Computed values

With DFT (PBEsol), we obtain for the (110) surface of MgHg2 in I4/mmm (8.3 Å film) (remark: doubtful: it includes the strain energy of another functional's geometry) a γ_surf of 0.48 J/m^2. With DFT (PBEsol), we obtain for PdTe2 in P-3m1 an electronic DOS in a window of about ±0.2 eV centered on the Fermi energy of 0.479 states/eV per atom. Calculations on Mg replacing Ga (Mg_{Ga}) in In2GaSb3 in P3m1 (substituted fraction x = 1/4) with DFT (PBEsol) yield a substitution energy E_sub of 0.00 eV. With PET-MAD-S 1.6 (machine-learned potential), we obtain for a neutral Al interstitial in Mg14AlBi in P-6m2 (32-atom cell, from the pure elements) an energy of formation of 1.54 eV. Calculations on SrI2(100) in Pnma (film thickness 12.6 Å) with HSE06@PBE yield a VBM depth below vacuum of 6.94 eV. Calculations on a sheet of HfTiGe2Te8 in Cm (2L) with rVV10 yield a conduction band minimum below the vacuum level of 4.45 eV. Calculations on a sheet of Bi4Sb2Te9 in C2/m (1-layer) with PET-MAD-S 1.6+D3(BJ) (machine-learned potential) yield a ΔE_f of -0.18 eV per atom. Calculations on GeSiO4(001) in P21 (film thickness 14.1 Å) with PW91 yield a VBM depth below vacuum of 8.00 eV. With LAK, we obtain for Ga3Al3As3Bi2Sb(010) in Cm (film thickness 19.2 Å) (remark: doubtful: it includes the strain energy of another functional's geometry) a γ_surf of 0.45 J/m^2. Calculations on La2Pd4AsP3 in Amm2 with r2SCAN meta-GGA yield an electronic DOS in a window of about ±0.4 eV centered on the Fermi energy of 0.295 states/eV per atom and a mixing enthalpy with respect to I4/mmm LaPd2As2 and I4/mmm LaPd2P2 of 1.441 meV/atom. Calculations on SnGeSb2Se2Te3 in Cm with DFT (PBEsol) yield a smallest interatomic separation of 2.610 Å. Calculations on Mg replacing In (Mg_{In}) in In2GaAlSb4 in Pmm2 (substituted fraction x = 1/8) with DFT (PBEsol) yield a length of lattice vector a of 4.436 Å, a unit cell dimension b of 8.900 Å, a c-axis length of 6.385 Å, an average distance from the dopant site to its 4 nearest neighbors of 2.765 Å and a relative change in volume per atom of -0.367 %. Calculations on O replacing N (O_{N}) (next to 3 Ti and 3 Zr) in ZrTiN2 in R-3m (substituted fraction x = 1/16) with DFT-LDA yield a length of lattice vector a of 3.085 Å, a c-axis length of 30.23 Å, an average distance from the dopant site to its 6 nearest neighbors of 2.250 Å and a relative change in volume per atom of 0.098 %. Calculations on a sheet of Janus PtSSe (2L) with DFT (PBE) (remark: doubtful) yield a conduction band minimum below the vacuum level of 5.36 eV. With DFT-LDA, we obtain for KYC4(010) in C2/m (film thickness 3.9 Å) a conduction band minimum below the vacuum level of 3.18 eV. Calculations on the (110) surface of Fe2CoAu in Pmmm (6.5 Å film) with EAM (force field) yield a γ_surf of 1.44 J/m^2. Calculations on a neutral O vacancy (V_{O}) (site 6 of 6) in Hf2ZrTaO8 in Amm2 (24-atom supercell, elemental reference states) with r2SCAN meta-GGA (remark: doubtful: it includes the strain energy of another functional's geometry) yield an energy of formation of 5.03 eV. Calculations on NiCuAl3 in P3m1 with DFT-LDA yield an electronic DOS in a window of about ±0.2 eV centered on the Fermi energy of 0.198 states/eV per atom. Calculations on a neutral Ge vacancy (V_{Ge}) in HfGeO4 in Cmmm (24-atom supercell) with DFT-LDA (remark: doubtful: the moment doesn't fit the electron count, so bands are partly filled on this k-mesh) yield a calculated maximum bandgap in the neighbourhood of the Fermi energy of 2.849 eV and a calculated energy separation between the highest filled and lowest empty states of 0.000 eV. With HSE06 hybrid DFT, we obtain for a sheet of TiS3 a conduction band minimum below the vacuum level of 4.65 eV. With DFT (PBEsol), we obtain for In replacing Sn (In_{Sn}) in SnGe9 in R3m (substituted fraction x = 1/4) a length of lattice vector a of 4.063 Å, a c-axis length of 50.24 Å, an average distance from the dopant site to its 4 nearest neighbors of 2.572 Å and a relative change in volume per atom of -0.308 %. With AM05, we obtain for the (110) surface of TiWRuCu in P4mm (6.6 Å film) a work function φ of 4.52 eV. With RPBE, we obtain for WC-type NbN(11-20) (film thickness 8.9 Å) an electronic DOS in a window of about ±0.2 eV centered on the Fermi energy of 0.549 states/eV per atom. Calculations on 1T-VTe2 in P-3m1 with DFT-LDA yield an electronic DOS in a window of about ±0.2 eV centered on the Fermi energy of 0.874 states/eV per atom, an average v_F of 2.919 10⁵ m/s, a spin polarization P close to the Fermi level of -0.57 % and a maximum local spin moment of 0.231 μB.